Computed values

| formula | space group | case | method | remark | result |
|---|---|---|---|---|---|
| Al vacancy near the interface of a SiO₂ layer on the polar faces of Al₀.₂₅Ga₀.₇₅N | - | 3.1 Å into the Al0.25Ga0.75N from interface 1, the metal face, (0001), of Al0.25Ga0.75N against SiO2, at a site bonded to 4 N, Fermi level at the VBM of Al0.25Ga0.75N, against fcc Al | r²SCAN | one site in one model; the defect moves or rebonds away from this site; not converged with the cell's size; not checked against measurements | formation energy (charge +3) 8.09 eV |
| monoclinic ZrO2 | P21/c | Mn on Zr's site, charge +2, spin 1/2, about C1 symmetry, nucleus: O with 1 Mn at 2.00 Å and 2 Zr at 2.33 to 2.50 Å, 2.0 Å from the atom with the most spin | HSE06 | the ground state is unsure; may be spin-contaminated | principal ¹⁷O hyperfine value (smallest in size) -65.8 MHz; principal ¹⁷O hyperfine value (middle in size) -68.9 MHz; principal ¹⁷O hyperfine value (largest in size) 313 MHz; core-polarization part of the isotropic ¹⁷O hyperfine coupling -122 MHz |
| MgO₂Zn | Pmc2₁ | Cu-for-Mg substitution (CuMg), an ordered alloy | r²SCAN | - | distance from the Cu atom to its nearest neighbour, O (charge +1) 1.91 Å; displacement of the Cu atom from the lattice site (charge +1) 0.07 Å; distance from the Cu atom to its nearest neighbour, O (charge 0) 1.91 Å; displacement of the Cu atom from the lattice site (charge 0) 0.05 Å; distance from the Cu atom to its nearest neighbour, O (charge -1) 1.98 Å; displacement of the Cu atom from the lattice site (charge -1) 0.19 Å |
| 4H-CSi | - | B-Mg pair (BSi–MgSi), on the quasi-cubic site of Si and the quasi-cubic site of Si, net spin 1 μB at charge -2 and 0 μB at charge -3, in a metastable form at charge -3 | r²SCAN | the pair isn't bound at some charges; this method missed its lab check | transition level above valence band (-2/-3) 1.79 eV; transition level below conduction band (-2/-3) 0.81 eV |
| Ga₂O₃ with an amorphous structure | - | Ga atom (bonded to 4 O; 3.35 Å from the defect) at an O vacancy holding one H (charge -1; as H on metal; the missing O was bonded to 3 Ga; nearest metals Ga at 1.6 Å, Ga at 1.9 Å, Ga at 2.1 Å, Ga at 3.2 Å and Ga at 3.4 Å) | r²SCAN | such values missed their lab check; a learned potential made the glass; metals trap two of the electrons | quadrupole coupling C_Q of ⁷¹Ga 12.2 MHz; field-gradient asymmetry η 0.72 |
| interstitial K near the interface of Si4O5N2 on Si(001) | - | 0.3 Å into the Si from interface 2, bonded to 1 H + 2 N + 6 O at charge +1, bonded to 1 H + 2 N + 2 O + 2 Si at charge -1 | HSE06 | one site in one model; its depth differs with its charge | net spin moment (charge state +1) 0.00 μB; length of the K atom's shortest bond, to O (charge state +1) 2.475 Å; intrinsic atomic orbital (IAO) charge of the K atom (charge state +1) 0.90 e |
| amorphous 1:1:4 indium-gallium-zinc oxide | - | O atom (bonded to 1 Ga and 3 Zn; 3.86 Å from the defect) at an O vacancy holding two H (charge +2; as one H on metal and a hydroxyl; the missing O was bonded to 1 In, 1 Ga and 2 Zn; nearest metals Ga at 1.9 Å, Zn at 2.0 Å, In at 2.6 Å, Ga at 3.3 Å and Zn at 3.5 Å) | r²SCAN | not checked against measurements; a learned potential made the glass; the structure isn't a minimum in HSE06; without the cell's charged background, about 0.2 eV higher per unit of positive charge; with the core hole its sign may differ | initial-state O 1s binding-energy shift (relative to its element's mean in the defect-free film) 0.36 eV; initial-state O 1s binding-energy shift (relative to the same atom without the defect) -0.03 eV |
| single Ni adatom on the bare anatase TiO₂(101) surface | - | - | HSE06+D3(BJ)//r²SCAN+rVV10 | the same calculation in r2SCAN+rVV10 missed its lab check on metal adatoms; the adatom is metastable, as it's lower once it enters or rearranges the surface; it lies within the top layers, so is no ordinary adatom; the program warned about an electronic state | adsorption energy from the free atom (negative if bound) -2.378 eV |
| (100) surface of HfF₄ | - | ligand transfer F* + HBr → Br* + HF, which hands Br to a top Hf atom (originally bonded to 6 F), 1.52 nm² cell | r²SCAN+rVV10 | - | zero-point correction to the activation barrier (from the adsorbed state) -0.06 eV; zero-point correction to the transition-state energy (relative to the separated reactants) 0.01 eV; zero-point correction to the adsorption energy before reaction 0.07 eV; zero-point correction to the reaction energy (from the separated reactants to the separated products) 0.05 eV |
| amorphous 4:2:3 indium-gallium-zinc oxide | - | O atom (bonded to 2 In and 1 Ga; 2.96 Å from the defect) at an O vacancy with one H 2.7 Å away (charge -1; as H on metal; the missing O was bonded to 1 In, 1 Ga and 1 Zn; the metals nearest to the vacant site are Zn at 1.8 Å, In at 1.8 Å, In at 2.8 Å, In at 2.9 Å and Ga at 3.1 Å) | HSE06 on r²SCAN geometries | such values missed their lab check; a learned potential made the glass; metals trap two of the electrons, and in HSE06 such forms are almost never as stable as charge +1 | quadrupole coupling C_Q of ¹⁷O 5.89 MHz |
| Cl occupying the oxygen site in amorphous 1:1:2 In-Ga-Zn oxide | - | at an O site originally bonded to Ga at 1.88 Å, Zn at 2.02 Å, Zn at 2.07 Å, Zn at 2.08 Å, Fermi level at the conduction band minimum, against ½Cl2 and ½O2 | r²SCAN | a learned potential made the glass; not checked against measurements; one site in one model; may include the glass's own relaxation | formation energy (charge +1) 1.12 eV |
| alpha-GaN | - | B-vacancy pair (BGa–VN), charge +3, Cs symmetry, local vibrational mode: the 2nd highest of 9 | HSE06 at r²SCAN's lattice | - | harmonic wavenumber 944 cm-1 |
| Al₂AsSb | P-4m2 | Co-for-Al substitution (CoAl), an ordered alloy | HSE06 | this method missed its lab check on levels | zero phonon line (electron capture at charge 0) 1.02 eV; relaxation energy (electron capture at charge 0) 0.18 eV; mean phonon energy (electron capture at charge 0) 34 meV; lower bound on the Huang Rhys factor (electron capture at charge 0) 5.4; classical barrier to nonradiative capture (electron capture at charge 0) 0.96 eV; emission peak if radiative (electron capture at charge 0) 0.84 eV |
| indium zinc oxide (amorphous, 5 In per 1 Zn) | - | O atom (bonded to 3 In and 1 Zn; to 3 In without the defect; 3.60 Å from the defect) at an O vacancy (charge +2; the missing O was bonded to 3 In; nearest metals In at 1.9 Å, In at 2.1 Å, In at 3.0 Å, In at 3.6 Å and In at 3.7 Å) | LAK on r²SCAN geometries | such values missed their lab check; a learned potential made the glass; includes a lasting rearrangement of the glass | quadrupole coupling C_Q of ¹⁷O 5.27 MHz |
| gallium zinc oxide (amorphous, 1 Ga per 1 Zn) | - | O atom (bonded to 2 Ga and 1 Zn; 3.64 Å from the defect) at an O vacancy (charge 0; the missing O was bonded to 2 Ga and 1 Zn; nearest metals Ga at 1.5 Å, Ga at 1.7 Å, Ga at 3.5 Å, Ga at 3.6 Å and Zn at 3.6 Å) | LAK on r²SCAN geometries | such values missed their lab check; a learned potential made the glass; includes a lasting rearrangement of the glass | quadrupole coupling C_Q of ¹⁷O 5.02 MHz |
| alpha-Al₂O₃ | R-3c | Cr-for-Al substitution (CrAl), charge +2, spin 1/2, about C1 symmetry, nucleus: Al with 6 O at 1.84 to 1.95 Å, 3.3 Å from the atom with the most spin | DD-PBE0 on HSE06 geometries | the isotropic part lacks core polarization | isotropic ²⁷Al hyperfine coupling a 7.78 MHz; axial ²⁷Al hyperfine coupling b (A∥ = a + 2b) 1.21 MHz |
| fluorine ingress at the Co/Si-terminated (110) face of CoSi₂ | - | the most weakly bound atom of an adsorbed layer of 9.9 F atoms/nm² (8 per cell), with the others left on the surface, from its most stable site up to 2.15 Å deep to that 2.15 to 4.3 Å deep | rev-vdW-DF2 | not checked against measurements; the shallow and deep sites lie at nearly one depth; the layer reconstructs the surface, and other reconstructions may be lower | overall barrier (without zero-point energy) 0.54 eV; zero-point correction to the barrier -0.01 eV; rate prefactor (300 °C) 4.3e+12 s⁻¹ |
| clean Cu(111) surface | - | Zn atom (bonded to 3 Cu of the surface) of the adsorbed product of the step ZnEt* → Zn* + Et* (earlier: ZnEt2 dissociates at its bond to Et), coverage 1.14 per nm² | r²SCAN ΔSCF on r²SCAN+rVV10 geometries | not checked against measurements; the product may have lower forms | core-level Zn 2p3/2 binding-energy shift (relative to Zn bonded to 2 C in gaseous ZnEt2, after adding the adsorbate-free surface's work function) -2.09 eV; initial-state part of the Zn 2p3/2 shift (relative to Zn bonded to 2 C in gaseous ZnEt2, after adding the adsorbate-free surface's work function) 1.03 eV; final-state (screening) part of the Zn 2p3/2 shift (relative to Zn bonded to 2 C in gaseous ZnEt2, after adding the adsorbate-free surface's work function) -3.12 eV |
| InGaZnO₄ with an amorphous structure | - | O atom (neighbours Ga at 1.85 Å (which has 4 O), Zn at 1.99 Å (4 O), Zn at 2.00 Å (4 O), In at 2.44 Å (5 O); 1.94 Å from the defect) at an O vacancy (charge +2; the missing O was bonded to 1 In and 2 Zn; nearest metals Zn at 2.0 Å, In at 2.2 Å, Zn at 2.4 Å, Ga at 2.7 Å and Ga at 2.7 Å), 1 eV broadening, energy scale calibrated to ZnO's measured peak | r²SCAN with half a core hole | not checked against measurements; a learned potential made the glass | peak cross-section of the O K-edge absorption (1st of 3 peaks) 1.13 Mb; peak cross-section of the O K-edge absorption (2nd of 3 peaks) 1.16 Mb; peak cross-section of the O K-edge absorption (3rd of 3 peaks) 0.77 Mb |
| amorphous 1:4:1 indium-gallium-zinc oxide | - | O atom (bonded to 2 Ga and 1 Zn at 1.81 to 1.95 Å), defect-free, quenched sample 6 | r²SCAN | such values missed their lab check; a learned potential made the glass | quadrupole coupling C_Q of ¹⁷O 4.98 MHz; field-gradient asymmetry η 0.40 |
| gaseous PdF(acac) | - | name: (acetylacetonato)fluoropalladium | B2GP-PLYP-D3(BJ)//ωB97X-D3(BJ) | not checked against measurements | vertical ionization energy 9.21 eV; adiabatic ionization energy 8.85 eV; vertical electron affinity 1.74 eV; adiabatic electron affinity 2.29 eV |
| reaction HCOOH* → HCO* + OH* on Mo(110) precovered with 1.1 PhMe per nm² | - | 1.75 nm² cell | harmonic transition-state theory on optB88-vdW//rev-vdW-DF2 | the same calculation in rev-vdW-DF2 missed its lab check on clean surfaces' barriers; any barrier to entering the layer is left out | log10 of the reaction probability per collision from the gas (300 °C, if the layer doesn't block it) 0.0 |
| silylation channel of the gas-phase RuCl₄ + SiHCl₃ reaction leading to Ru(SiCl₃)Cl₃ + HCl | - | - | ωB97X-D3(BJ) | - | Ru-Si distance (new bond in the first product) 2.26 Å; Ru-Si Mayer bond order (new bond in the first product) 1.07; Hirshfeld charge on the Ru in the first product 0.36 e; H-Cl distance (new bond in the second product) 1.28 Å; H-Cl Mayer bond order (new bond in the second product) 0.99 |
| 2H-MoSe2 (P63/mmc) with O on 2.08% of the Se sites (6.7×10²⁰ cm⁻³) | - | bulk layered crystal, periodic array of neutral dopants, at the undoped r2SCAN+rVV10 lattice, no spin-orbit coupling | LAK on r²SCAN+rVV10 geometries | the same calculation in HSE06 missed its lab check | calculated change in the band gap on doping (between the host-like band edges) -0.009 eV |
| the reaction Ti(CH3CH(CH3)O)4(g) → Ti(s) + 3 CH3C(CH3)O(g) + CH3CH2CH3(g) + H2O(g) | - | - | r²SCAN+rVV10//rev-vdW-DF2 | this method missed its lab check, putting depositions too far uphill | electronic reaction energy 6.13 eV; reaction free energy with each gas at 1 bar (200 °C) 2.61 eV; reaction free energy with each gas at 1 bar (300 °C) 1.95 eV; reaction free energy with each gas at 1 bar (400 °C) 1.29 eV |
| a-SiO₂ (normal density, bond-switching model) | - | reaction Si-O + H2 → Si-H + H-O of one molecule with one Si-O bond, mean over 3 typical bonds | r²SCAN+rVV10 | barely checked against measurements; the glass is a bond-switching model; probably about 0.2 eV too low, to judge by coupled cluster on molecules | transition-state energy (relative to the free gas and the empty glass) 2.68 eV; activation barrier (from the molecule's lowest state beside the bond) 2.70 eV |
| monoclinic HfO₂ | - | Zr-Cu pair (Zr_Hf–Cuᵢ), charge +2, spin 1/2, about C1 symmetry, nucleus: Zr with 7 O at 2.04 to 2.26 Å, part of the defect, 3.8 Å from the atom with the most spin | r²SCAN on HSE06 geometries | not checked against measurements | quadrupole coupling eQVzz/h of ⁹¹Zr -24.1 MHz |
| amorphous 1:3:2 indium-gallium-zinc oxide | - | O atom (bonded to 2 Ga and 1 Zn; 3.64 Å from the defect) at interstitial H (charge -1; as a hydroxyl; nearest metals Ga at 2.4 Å, Ga at 2.7 Å, Ga at 2.7 Å, In at 2.7 Å and In at 2.8 Å) | r²SCAN | not checked against measurements; a learned potential made the glass; metals trap two of the electrons, and in HSE06 such forms are almost never as stable as charge +1; without the cell's charged background, about 0.2 eV higher per unit of positive charge; with the core hole its sign may differ | initial-state O 1s binding-energy shift (relative to its element's mean in the defect-free film) -0.10 eV; initial-state O 1s binding-energy shift (relative to the same atom without the defect) 0.06 eV |
| the gas-phase protolysis Rh(CH2CHCHCH2)Cp + HI → Rh(CH2CHCHCH2)I + CpH | - | - | ωB97X-D3(BJ) | - | Rh-C distance (reacting bond in the first reactant) 2.20 Å; Rh-C Mayer bond order (reacting bond in the first reactant) 1.89; Hirshfeld charge on the Rh in the first reactant 0.34 e; H-I distance (reacting bond in the second reactant) 1.61 Å; H-I Mayer bond order (reacting bond in the second reactant) 0.99 |
| extra Si atom at an interstitial site near the SiO₂/Si₃N₄ interface | - | 6.6 Å into the amorphous Si3N4 from interface 2, bonded to 4 N at charge +4, bonded to 1 H + 2 N + 1 Si at charge -2 | HSE06 | one site in one model; a metastable level; includes a wider rearrangement of the stack; its rebonding leaves an atom further out short of a bond; the defect moves or rebonds away from this site; not converged with the cell's size; this method missed its lab check; includes rebonding | vertical level above valence band of amorphous Si3N4 (charge +3 to +4) -0.93 eV; relaxation energy after the vertical transition (charge +3 to +4) 2.12 eV; mass-weighted displacement ΔQ between the charge states (+4/+3) 8.3 amu^½ Å |
| N₂ on fluorinated bixbyite In₂O₃(111) (3.4 bridging F/nm²) | - | coverage 0.56 per nm², intact | r²SCAN+rVV10 | - | deformation energy of the surface 0.01 eV; deformation energy of the adsorbate 0.00 eV; interaction energy of the deformed adsorbate and surface -0.28 eV; nonlocal dispersion term of the adsorption energy -0.11 eV; zero-point energy change on adsorption 0.03 eV; highest harmonic wavenumber of the adsorbate 2433 cm-1 |
| Ni₂Si | Pnma | Bi-for-Ni substitution (BiNi), the lowest of the inequivalent sites, rich limits set by the pure elements or spontaneous vacancies, ignoring other compounds | PBEsol on r²SCAN geometries | not checked against measurements | solution energy (Ni-rich, Bi from bulk Bi) 5.53 eV; solution energy (Si-rich, Bi from bulk Bi) 4.59 eV |